Calculated properties

Q: What does r2SCAN on HSE06 geometries give for Al on Hf's site next to Ti on Hf's site in HfO2 in Pca21 (charge 0, spin 1/2, about C1 symmetry, nucleus: Hf with 7 O at 2.02 to 2.26 Å, 2.23 Å from the atom with the most spin) (remark: a lower, rearranged state exists; the electron may be partly the host's own; the isotropic part lacks core polarization)?
A: The Hf-177 isotropic HFCC is -10.7 MHz and the dipolar ¹⁷⁷Hf hyperfine coupling constant T (A∥ = a_iso + 2T) is -0.31 MHz.